DFT results

Compound & Symmetry & Functional & Remark & Incompressibility [GPa] \\
\hline
F6 H1 Hf1 Na1 & P1 & PBEsol & - & 16 \\
Na2ZnSnTe4 & I-4 & MACE-MPA-0 (machine-learned potential) & - & 16 \\
intermetallic ScAlSn & Cmcm & PBEsol & - & 76 \\
Ga2 Mg1 Se1 Te3 & P1 & PBEsol & - & 30 \\
intermetallic MnIrCu2 & I4/mmm & PBEsol & - & 199 \\
As1 Bi2 Ga4 Sb1 & P3m1 & MACE-MPA-0 (machine-learned potential) & - & 45 \\
Ge1 Hg1 Li2 S2 Te2 & C2 & r2SCAN & - & 35 \\
intermetallic TaIrCuAl & F-43m & PBEsol & - & 225 \\
rubidium magnesium antimonide RbMg4Sb3 & P4/mmm & PET-MAD-S 1.6+D3(BJ) (machine-learned potential) & - & 26 \\
actinium lanthanum thallium selenide AcLaTl2Se4 & P2/m & HSE12s & - & 36 \\
MoGeO2 & C2/m & PBEsol & doubtful: it relaxed to a cell whose proportions differ from the given one's by over 8% & 159 \\
intermetallic Ni2Cu3Al2 & C2/m & PBEsol & - & 167 \\